optB86b-vdW gives xenon [#194] a CBM effective mass of 0.45 mₑ.
DFT-PBEsol gives KAsN2 [Fd-3m] a CBM effective mass of 0.24 mₑ.
DFT-PBEsol predicts that monoclinic Cu2SiS3 (at 2.5 GPa) has a CBM effective mass of 0.23 mₑ.
DFT-PBEsol gives Cs2PbF2Br4 [C2/m] a CBM effective mass of 0.58 mₑ.
r2SCAN+D4 gives AlLuH6 [#166] (at 6 GPa) (remark: doubtful) a CBM effective mass of 0.29 mₑ.
MS-B86bl gives BaNaAs [#189] a CBM effective mass of 0.22 mₑ.
DFT-r2SCAN predicts that cesium orthovanadate [#44] (on the lattice of Cs3TaO4) has a CBM effective mass of 0.66 mₑ.
GLLB-SC predicts that RbTe [P-62m] (at 0.5 GPa) has a CBM effective mass of 0.27 mₑ.
TM predicts that SnAl2S [#122] has a CBM effective mass of 0.31 mₑ.
TASK predicts that SnCaCl4 [#12] has a CBM effective mass of 1.04 mₑ.
HSE06+D3(BJ) gives C5H4N2O3S2 [#2] (-1.2% biaxial strain in the (001) plane) a CBM effective mass of 2.22 mₑ.
r2SCAN+D3(BJ) predicts that thiourea (CH4N2S) [#62] has a CBM effective mass of 1.45 mₑ.
DFT-HSE06 predicts that Li2CsBr3 [#115] has a CBM effective mass of 0.36 mₑ.
rVV10 predicts that C3H12AlN [#160] (at 3 GPa) (remark: doubtful) has a CBM effective mass of 1.86 mₑ.
DFT-PBEsol gives Tl2TeO2F4 [I4/m] a CBM effective mass of 0.90 mₑ.
M06-SX gives NiSrCl6 [#148] a CBM effective mass of 2.00 mₑ.